DFT results

Crystal & Functional & Remark & Binding energy at the most stable site, relative to the free atom (positive = bound) [eV] & Saddle-point energy for passing through, measured from the free-atom limit [eV] & ΔE at the most stable site, relative to an adatom on the defect-free sheet [eV] & Energy at the through-sheet saddle point with respect to an adatom on the defect-free sheet [eV] \\
\hline
Cd adatom on free-standing 1H-WS2 monolayer with a WS_3 vacancy cut from the upper face, one W removed with three of its S neighbours & rev-vdW-DF2 on r2SCAN+rVV10 geometries & the same calculation in r2SCAN+rVV10 missed its lab check & 0.63 & -0.08 & -0.47 & 0.08 \\